DFT results

Task: estimate the optB88-vdW//r²SCAN+rVV10 result for (cyclopentadienyl)tris(dimethylamido)hafnium adsorbed on a full inhibitor layer of bis(dimethylamino)dimethylsilane (bound by SiMe2(NMe2)2 + H* → SiC4H12N* + C2H7N; 2.1 per nm²), less one molecule per cell, on amorphous SiO2 with 4.1 OH per nm² (1.45 nm² cell) (remark: not checked against measurements; one patch of a glass that a learned potential made; the reference layer relaxed to a lower form; the slab has a lower form).
Answer: adsorption energy of the intact molecule, negative when bound -1.17 eV

Q: What does rev-vdW-DF2//r²SCAN+rVV10 give for bis(ethylcyclopentadienyl)ruthenium adsorbed on a full inhibitor layer of diethyl disulfide (bound by Et2S2 → 2 C2H5S*; 2.5 per nm²) on clean (0001) facet of Ru (1.57 nm² supercell) (remark: not checked against measurements)?
A: The adsorption energy of the intact molecule, negative when bound is -0.49 eV.

Task: estimate the optB88-vdW//r²SCAN+rVV10 result for HfCl4 adsorbed on a full inhibitor layer of diethyl sulfide (bound by Et2S → C2H5S* + C2H5*; 2.7 per nm²) on clean (110) facet of W (1.48 nm² supercell) (remark: not checked against measurements).
Answer: adsorption energy of the intact molecule, negative when bound -0.63 eV

Q: What does HSE06-D3(BJ)//r²SCAN+rVV10 give for (diisopropylamino)silane adsorbed on amorphous Si3N4 with 4.3 NH2 and 4.3 NH per nm² (1.16 nm² cell) (remark: not checked against measurements; one patch of a glass that a learned potential made; the slab has a lower form)?
A: The adsorption energy of the intact molecule, negative when bound is -0.81 eV.